DFT results

alpha-quartz SiO2 in P3221, Al on Si's site next to a vacancy of O, charge 0, spin 1/2, about C1 symmetry, nucleus: O with 1 Si at 1.60 Å and 1 Al at 1.68 Å, 3.35 Å from the atom with the most spin
functional: PBEsol on HSE06 geometries
remark: this charge is never the stable one
isotropic ¹⁷O HFCC: -22.3 MHz
A_dip(¹⁷O) (A∥ = A_iso + 2A_dip): -5.36 MHz
¹⁷O NQCC: -3.50 MHz
site spin magnetisation (Voronoi-cell integration): 0.038 electrons

baddeleyite-type HfO2, C-on-O substitution, charge +3, spin 1/2, on the O site with 3 Hf at a mean 2.08 Å, about C1 symmetry, nucleus: O with 4 Hf at 2.12 to 2.28 Å, 2.52 Å from the atom with the most spin
functional: DD-PBE0 on HSE06 geometries
isotropic ¹⁷O HFCC: -12.9 MHz
A_dip(¹⁷O) (A∥ = A_iso + 2A_dip): -3.37 MHz
¹⁷O NQCC: -1.06 MHz
site spin magnetisation (Voronoi-cell integration): 0.025 electrons